Task: estimate the DFT (LDA) result for C1 Cr1 Fe2 Sn1 (No. 123) (remark: doubtful: it includes the strain energy of another functional's geometry).
Answer: ΔE_f 0.06 eV/atom

Q: What does SG4 give for B3 C5 U4 (No. 25) (ε_[100] = +1.2%, uniaxial)?
A: The density of states within about 0.4 eV of the Fermi energy is 1.173 states/eV per atom.

Task: estimate the DFT-HSE06 result for Cs2 H6 Mn1 Na1 (No. 164) (FM configuration).
Answer: maximum spin magnetic moment on a single atom 2.144 μB

Q: What does rVV10 give for Sn4 Te10 V1 (No. 164) (ε_[11-20] = -3%, uniaxial)?
A: The average transverse strain is 1.861 %.

Q: What does DFT (LDA) give for Ge1 Ru3 (No. 194) (remark: without LO-TO splitting)?
A: The top zone-centre optical mode is 265 1/cm.

Q: What does MACE-MPA-0 (machine-learned potential) give for In2 N5 Sc3 (No. 160)?
A: The elastic stiffness constant C44 is 35.53 GPa, the Voigt-Reuss-Hill Poisson ratio ν_VRH is 0.348, the aggregate compressional wave velocity V_P is 6.113 km s⁻¹, the transverse sound velocity v_t of the polycrystalline aggregate is 2.954 km s⁻¹ and the elastic Debye temperature θ_D is 398.4 K.

Q: What does HSEsol give for C14H12N2O4 (P-1)?
A: The calculated band gap is 3.99 eV.

Q: What does DFT-HSE06 give for Au1 Sc1 Sn5 (No. 123)?
A: The ΔE_f is -0.08 eV/atom.

Q: What does DFT-PBEsol give for Ag3AlS4 (Pmm2)?
A: The density of states within about 0.4 eV of the Fermi energy is 0.601 states/eV per atom and the energy difference ΔE with respect to the I-42m ordered configuration is 12.65 meV/atom.

Q: What does DFT-PBEsol give for Cs2 F6 K1 Mo1 (No. 225)?
A: The cell volume per atom is 19.2 A^3/atom.

Task: estimate the rVV10 result for C₁₀H₁₄FeN₄O₁₂ (No. 2) (P = 4 GPa).
Answer: magnetic moment per atom 0.10 μB/atom

Task: estimate the PBEsol+DMFT result for A15 Nb₃Si (No. 223) (ε_[001] = +0.8%, uniaxial).
Answer: largest persistent d-electron local moment in the paramagnet 0.140 μB, maximum instantaneous local moment of a d shell 1.728 μB and quasiparticle mass enhancement 1/Z 1.113

Q: What does MS2 give for Ga1 In1 Mg1 O4 (No. 160)?
A: The cell volume per atom is 11.6 A^3/atom.

Task: estimate the mBJ result for lonsdaleite (carbon) (No. 194).
Answer: calculated band gap 4.45 eV
When C (diamond, Fd-3m) is measured, the band gap is 5.5 eV (bulk).

Task: estimate the vdW-DF3-opt2 result for As2Se3 (P-3m1).
Answer: Hill-averaged shear modulus G_H 19.12 GPa, Hill-averaged Young's modulus 49.46 GPa, elastic stiffness constant C11 102.2 GPa, elastic stiffness constant C12 30.06 GPa and elastic stiffness constant C13 18.60 GPa
Experiment gives As2Se3 (amorphous) a shear modulus of 8 GPa. Experiment gives As2Se3 (amorphous, glass) a Young's modulus of 18.3 GPa.

Q: What does DFT-r2SCAN give for As1 B3 In1 P3 (No. 8) (P = 2 GPa)?
A: The lattice parameter a is 12.93 Å, the unit cell dimension b is 3.422 Å, the lattice parameter c is 6.096 Å, the D_calc is 4.317 g/cm³, the ⟨d_NN⟩ is 2.060 Å and the distance from boron to the closest atom in its first coordination shell is 1.946 Å.

Task: estimate the SevenNet-0 (machine-learned potential) result for Ba1 O6 Os1 Sb1 (No. 149).
Answer: lowest zone-center optical phonon frequency (negative if imaginary) 80.82 1/cm

Task: estimate the PET-OMat-S (machine-learned potential) result for Al4 Cu1 Ir3 (No. 47).
Answer: ΔE_f -0.76 eV/atom

Task: estimate the DFT-r2SCAN result for In3 O2 Pb7 (No. 65).
Answer: ΔE_f -0.26 eV/atom

Q: What does HSE06+BSE give for NaLaZr2O6 (R3) (-1.5% uniaxial strain along [1-100]) (remark: doubtful)?
A: The E_b (lowest direct exciton) is 0.646 eV, the energy of the first bright exciton is 5.039 eV and the index of refraction n at a wavelength of 589 nm accounting for electron-hole attraction is 2.175.

Task: estimate the DFT-HSE06 result for BaSrNi2Zn2Ge4 (C222).
Answer: calculated band gap 0.00 eV

Q: What does DFT-r2SCAN give for Ge1 Ti3 (No. 223)?
A: The Voigt-Reuss-Hill Poisson ratio ν_VRH is 0.304, the aggregate compressional wave velocity V_P is 6.142 km s⁻¹, the transverse sound velocity v_t of the polycrystalline aggregate is 3.257 km s⁻¹ and the elastic Debye temperature θ_D is 430.3 K.

Task: estimate the DFT-PBEsol result for In1 Pu2 Rh2 (No. 127).
Answer: density of states within about 0.2 eV of the Fermi energy 2.713 states/eV per atom, spin polarization near the Fermi level 82.66 % and maximum spin magnetic moment on a single atom 4.570 μB

Q: What does DFT-HSE06 give for Lu4SbSe3 (I4/mmm)?
A: The cell volume per atom is 23.8 A^3/atom.